Calculated properties

| Formula | Case | Theory | Remark | Electromechanical coupling coefficient k_t² [%] |
|---|---|---|---|---|
| wurtzite AlN co-doped with Li (8.33% of cation sites) and Ti (16.7% of cation sites) | stress-free, Al36Ti8Li4N48 SQS supercell, one configuration | r2SCAN+rVV10 | this method missed its lab check | 12.9 |
| w-AlN:Sc with Sc at 33.3% of cation sites | (0001) film, biaxial strain ε = -2%, one quasi-random cation arrangement in an Al32Sc16N48 cell | DFT (LDA) | the same calculation in r2SCAN+rVV10 missed its lab check | 13.5 |
| w-Zn0.67Mg0.33O:Sr with Sr at 4.17% of cation sites | stress-free, Zn30Mg16Sr2O48 SQS supercell, one configuration | DFT-PBEsol | not checked against measurements | 13.0 |
| wurtzite AlN co-doped with Ca (16.7% of cation sites) and Ti (16.7% of cation sites) | (0001) film, biaxial strain ε = +3%, one quasi-random cation arrangement in an Al32Ca8Ti8N48 cell | DFT-PBEsol | the same calculation in r2SCAN+rVV10 missed its lab check | 22.1 |
| w-GaN:Lu with Lu at 8.33% of cation sites | (0001) film, biaxial strain ε = 0%, one quasi-random cation arrangement in a Ga44Lu4N48 cell | DFT (LDA) | not checked against measurements | 3.1 |
| wurtzite AlN with Mg on 8.33% of the cation sites and Zr on 8.33% of the cation sites | (0001) film at -3% biaxial strain, one quasi-random Al40Mg4Zr4N48 cell | DFT-r2SCAN | the same calculation in r2SCAN+rVV10 missed its lab check | 4.2 |
| w-AlN:Dy with Dy at 4.17% of cation sites | stress-free, Al46Dy2N48 SQS supercell, one configuration | DFT (LDA) | the same calculation in r2SCAN+rVV10 missed its lab check | 8.7 |
| wurtzite AlN co-doped with Zn (16.7% of cation sites) and Zr (16.7% of cation sites) | (0001) film, biaxial strain ε = -3%, one quasi-random cation arrangement in an Al32Zn8Zr8N48 cell | DFT-r2SCAN | the same calculation in r2SCAN+rVV10 missed its lab check | 4.6 |
| w-GaN:In with In at 8.33% of cation sites | (0001) film, biaxial strain ε = -3%, one quasi-random cation arrangement in a Ga44In4N48 cell | DFT (LDA) | not checked against measurements | 0.7 |
| w-AlN:Dy with Dy at 8.33% of cation sites | stress-free, Al44Dy4N48 SQS supercell, one configuration | DFT-PBEsol | the same calculation in r2SCAN+rVV10 missed its lab check | 9.4 |
| w-GaN:Nd with Nd at 8.33% of cation sites | stress-free, Ga44Nd4N48 SQS supercell, one configuration | DFT-r2SCAN | not checked against measurements | 2.2 |
| wurtzite AlN co-doped with Sr (25% of cation sites) and Ti (25% of cation sites) | stress-free, Al24Sr12Ti12N48 SQS supercell, one configuration | DFT-r2SCAN | the same calculation in r2SCAN+rVV10 missed its lab check | 7.1 |
| wurtzite AlN with Mg on 8.33% of the cation sites and Si on 8.33% of the cation sites | (0001) film at -2% biaxial strain, one quasi-random Al40Mg4Si4N48 cell | DFT-r2SCAN | the same calculation in r2SCAN+rVV10 missed its lab check | 3.5 |
| w-Al0.75Sc0.25N:La with La at 16.7% of cation sites | (0001) film, biaxial strain ε = 0%, one quasi-random cation arrangement in an Al28Sc12La8N48 cell | r2SCAN+rVV10 | this method missed its lab check | 11.5 |
| w-ZnO:Sr with Sr at 33.3% of cation sites | stress-free, Zn32Sr16O48 SQS supercell, one configuration | DFT (LDA) | not checked against measurements; linear only in small fields; linear only in small strains | 11.0 |
| wurtzite GaN co-doped with Li (8.33% of cation sites) and Hf (16.7% of cation sites) | stress-free, Ga36Hf8Li4N48 SQS supercell, one configuration | DFT-r2SCAN | not checked against measurements | 7.1 |
| wurtzite GaN co-doped with Ca (8.33% of cation sites) and Si (8.33% of cation sites) | stress-free, Ga40Ca4Si4N48 SQS supercell, one configuration | DFT-r2SCAN | not checked against measurements | 1.6 |
| wurtzite Al0.75Sc0.25N co-doped with Mg (2.08% of cation sites) and Hf (2.08% of cation sites) | stress-free, Al34Sc12HfMgN48 SQS supercell, one configuration | DFT (LDA) | the same calculation in r2SCAN+rVV10 missed its lab check | 20.1 |
| wurtzite-type ZnO containing In at 12.5% of cation sites and charge-balancing cation vacancies at 6.25% of cation sites | stress-free, Zn39In6O48 SQS supercell, one configuration | DFT-r2SCAN | not checked against measurements | 11.6 |
| w-AlN:B with B at 20.8% of cation sites | stress-free, Al38B10N48 SQS supercell, one configuration | DFT (LDA) | the same calculation in r2SCAN+rVV10 missed its lab check | 4.5 |
| wurtzite GaN co-doped with Zn (25% of cation sites) and Hf (25% of cation sites) | stress-free, Ga24Zn12Hf12N48 SQS supercell, one configuration | DFT-r2SCAN | not checked against measurements | 15.5 |
| wurtzite Al0.75Sc0.25N with Mg on 8.33% of the cation sites and Hf on 8.33% of the cation sites | stress-free, one quasi-random Al28Sc12Hf4Mg4N48 cell | DFT-PBEsol | the same calculation in r2SCAN+rVV10 missed its lab check | 29.2 |
| wurtzite Al0.75Sc0.25N with Zn on 2.08% of the cation sites and O on 2.08% of the anion sites | stress-free, Al35Sc12ZnN47O SQS supercell, one configuration | DFT-HSE06 | the same calculation in r2SCAN+rVV10 missed its lab check | 16.5 |
| w-GaN:Gd with Gd at 8.33% of cation sites | (0001) film, biaxial strain ε = -2%, one quasi-random cation arrangement in a Ga44Gd4N48 cell | DFT (LDA) | not checked against measurements | 1.4 |